Computed values

Q: What does PET-OMat-S (machine-learned potential) give for InGaN₂ (P4̄m2, no. 115) (+1% strain applied along the [100] axis)?
A: The volume is 14 Å³ per atom.